Within PBEsol, interstitial Be diffusion in theta-Al2O3 (path: the lowest for long-range travel along one line, charge +2) (remark: a rival form or path lies close; not checked against measurements) is found to have a pressure derivative of the migration barrier, dE_m/dP of -1.3 Å3, a strain derivative of the migration barrier for biaxial strain in the (001) plane (tensile positive) of 140 meV/% and a dE_m/dε (uniaxial stress ∥ [100], tensile ε > 0) of 108 meV/%. Within r2SCAN, V_As-mediated Se_As diffusion in zinc blende GaAs in F-43m, #216 (path: the lowest for long-range travel, charge -2) (remark: a rival form or path lies close; this method missed its lab check) is found to have a pressure derivative of the migration barrier, dE_m/dP of -9.7 Å3, a lowest slope of migration energy vs. tensile biaxial strain in the (001) plane among hop orientations of -41 meV/%, a biaxial strain sensitivity of the activation energy for migration, (001) plane, tension positive, signed maximum over orientations of 129 meV/%, a min. dE_m/dε over orientations (uniaxial stress ∥ [110], tensile ε > 0) of -104 meV/% and a largest (most positive) strain coefficient of the migration energy among orientations, under uniaxial tension along [110] of 156 meV/%. Within RPBE, V_Ta-mediated Cu_Ta diffusion in rock salt TaC in Fm-3m, #225 (path: the lowest for long-range travel) (remark: a rival form or path lies close; not checked against measurements) is found to have a pressure derivative of the migration barrier, dE_m/dP of 7.7 Å3, a lowest slope of migration energy vs. tensile biaxial strain in the (001) plane among hop orientations of -248 meV/%, a biaxial strain sensitivity of the activation energy for migration, (001) plane, tension positive, signed maximum over orientations of -242 meV/%, a min. dE_m/dε over orientations (uniaxial stress ∥ [100], tensile ε > 0) of -105 meV/% and a largest (most positive) strain coefficient of the migration energy among orientations, under uniaxial tension along [100] of -101 meV/%.